Simulation summary

ZnO, Fe_{Zn} defect, total magnetization (μB): 5 for q = +1, 4 for q = 0
functional: DD-r2SCAN
remark: from an extrapolated curve; such barriers missed their lab check, and real ones can be far lower
activation barrier for capture of an electron at charge +1, Marcus model: 0.12 eV
hole capture barrier from Marcus theory (initial charge state 0): 1.05 eV

wurtzite AlN in P63mc, Sc on Al's site next to a vacancy of Al, net spin 2 μB at charge -1 and 1 μB at charge -2
functional: HSE06
remark: the carrier changes its orbital on the way; such barriers missed their lab check, and real ones can be far lower
activation barrier for capture of an electron at charge -1, Marcus model: 2.16 eV
hole capture barrier from Marcus theory (initial charge state -2): 0.99 eV

β-Ga2O3 in C2/m, N on O's site next to interstitial H, on the O site with 3 Ga neighbours at a mean 1.87 Å, net spin 0 μB at charge +2 and 1 μB at charge +1, in a metastable form at charge +1
functional: HSE06
remark: a lower electronic state was found; one charge is never the lowest (negative U); the pair isn't bound at some charges; the host also self-traps holes; from an extrapolated curve; such barriers missed their lab check, and real ones can be far lower
hole capture barrier from Marcus theory (initial charge state +1): 0.25 eV

zinc-blende SiGe, (Sb_{Si}–V_{Si}) defect complex, ordered compound, not a random alloy, M_tot(q = 0) = 1 μB, M_tot(q = -1) = 2 μB
functional: HSE06
remark: the same atoms are lower as another defect; the spin is unsure; such barriers missed their lab check, and real ones can be far lower
activation barrier for capture of an electron at charge 0, Marcus model: 0.52 eV
hole capture barrier from Marcus theory (initial charge state -1): 0.34 eV

ferroelectric orthorhombic HfO₂, C_{O} defect, O site type: 4 × Hf at mean 2.18 Å, spin polarization 0 μB at q = +2 and 1 μB at q = +1, metastable minimum used for q = +2
functional: HISS
remark: such barriers missed their lab check, and real ones can be far lower
activation barrier for capture of an electron at charge +2, Marcus model: 0.81 eV
classical barrier to hole trapping by the defect in charge state +1, from configuration-coordinate curves: 0.60 eV
hole capture barrier from Marcus theory (initial charge state +1): 0.45 eV

beta-Si₃N₄, (Ge_{Si}–Hᵢ) defect complex, total magnetization (μB): 0 for q = +1, 1 for q = 0
functional: DD-r2SCAN
remark: it has rearranged away from the named sites; one charge is never the lowest (negative U); one vibration describes it poorly; the carrier changes its orbital on the way; from an extrapolated curve; such barriers missed their lab check, and real ones can be far lower
activation barrier for capture of an electron at charge +1, Marcus model: 0.03 eV
hole capture barrier from Marcus theory (initial charge state 0): 0.05 eV

ZrSiO4 in I41/amd, vacancy of Zr, net spin 1 μB at charge -3 and 0 μB at charge -4
functional: r2SCAN
remark: one charge is never the lowest (negative U); the carrier changes its orbital on the way; such barriers missed their lab check, and real ones can be far lower
hole capture barrier from Marcus theory (initial charge state -4): 0.10 eV

corundum (Al₂O₃), (F_{O}–V_{O}) defect complex, net spin moment: 0 μB for charge +1, 1 μB for charge 0, metastable defect configuration for charge +1
functional: DD-r2SCAN
remark: such barriers missed their lab check, and real ones can be far lower
activation barrier for capture of an electron at charge +1, Marcus model: 0.04 eV

GaAs, (Te_{As}–V_{As}) defect complex, total magnetization (μB): 0 for q = +2, 1 for q = +1
functional: DD-r2SCAN
remark: one charge is never the lowest (negative U); one vibration describes it poorly; such barriers missed their lab check, and real ones can be far lower
activation barrier for capture of an electron at charge +2, Marcus model: 0.04 eV
classical barrier to hole trapping by the defect in charge state +1, from configuration-coordinate curves: 0.03 eV
hole capture barrier from Marcus theory (initial charge state +1): 0.01 eV

InGaZnO4 in P2/m, Sn on In's site next to interstitial O, with its cations ordered, on the In site with 6 O neighbours at a mean 2.19 Å, net spin 1 μB at charge 0 and 0 μB at charge -1
functional: HSE06
remark: one charge is never the lowest (negative U); it has rearranged away from the named sites; the pair isn't bound at some charges; other motions may carry the capture; the carrier changes its orbital on the way; one vibration describes it poorly; such barriers missed their lab check, and real ones can be far lower
hole capture barrier from Marcus theory (initial charge state -1): 0.06 eV

monoclinic ZrO₂ in P2₁/c, monoclinic, Oᵢ defect, total magnetization (μB): 0 for q = 0, 1 for q = -1
functional: DD-r2SCAN
remark: a lower electronic state was found; one charge is never the lowest (negative U); one vibration describes it poorly; the host also self-traps holes; from an extrapolated curve; such barriers missed their lab check, and real ones can be far lower
hole capture barrier from Marcus theory (initial charge state -1): 0.01 eV

α-quartz SiO2 in P3221, P on Si's site next to a vacancy of Si, net spin 1 μB at charge 0 and 0 μB at charge -1, in a metastable form at charge -1
functional: DD-r2SCAN
remark: the carrier moves to other atoms on the way, and a lower barrier may exist; one vibration describes it poorly; such barriers missed their lab check, and real ones can be far lower
hole capture barrier from Marcus theory (initial charge state -1): 1.72 eV

anatase TiO₂, Fe_{Ti} defect, total magnetization (μB): 4 for q = +2, 3 for q = +1
functional: DD-r2SCAN
remark: the same atoms are lower as another defect; the spin is unsure; the carrier changes its orbital on the way; such barriers missed their lab check, and real ones can be far lower
activation barrier for capture of an electron at charge +2, Marcus model: 0.83 eV

HfZrO4 in Pc, vacancy of Hf, net spin 1 μB at charge -3 and 0 μB at charge -4
functional: HISS
remark: one charge is never the lowest (negative U); the host also self-traps holes; such barriers missed their lab check, and real ones can be far lower
hole capture barrier from Marcus theory (initial charge state -4): 0.04 eV

GaP, Sb_{Ga} defect, total magnetization (μB): 0 for q = +2, 1 for q = +1
functional: HISS
remark: such barriers missed their lab check, and real ones can be far lower
activation barrier for capture of an electron at charge +2, Marcus model: 0.63 eV
classical barrier to hole trapping by the defect in charge state +1, from configuration-coordinate curves: 0.92 eV
hole capture barrier from Marcus theory (initial charge state +1): 0.88 eV

Si, (Al_{Si}–Ga_{Si}) defect complex, total magnetization (μB): 0 for q = 0, 1 for q = -1
functional: HSE06
remark: such barriers missed their lab check, and real ones can be far lower
activation barrier for capture of an electron at charge 0, Marcus model: 0.14 eV
hole capture barrier from Marcus theory (initial charge state -1): 0.05 eV

hexagonal La₂O₃ in P-3m1, trigonal, N_{O} defect, net spin moment: 0 μB for charge +7, 1 μB for charge +6, metastable defect configuration for charge +7
functional: HISS
remark: it has rearranged away from the named sites; a lower electronic state was found; one charge is never the lowest (negative U); an unsure charge correction; other motions may carry the capture; such barriers missed their lab check, and real ones can be far lower
activation barrier for capture of an electron at charge +7, Marcus model: 2.18 eV

4H-SiC in P63mc, vacancy of C next to interstitial H, on the quasi-cubic site of C, net spin 1 μB at charge +2 and 0 μB at charge +1, in a metastable form at charge +2
functional: r2SCAN
remark: one charge is never the lowest (negative U); such barriers missed their lab check, and real ones can be far lower
activation barrier for capture of an electron at charge +2, Marcus model: 0.75 eV
classical barrier to hole trapping by the defect in charge state +1, from configuration-coordinate curves: 0.06 eV
hole capture barrier from Marcus theory (initial charge state +1): 0.05 eV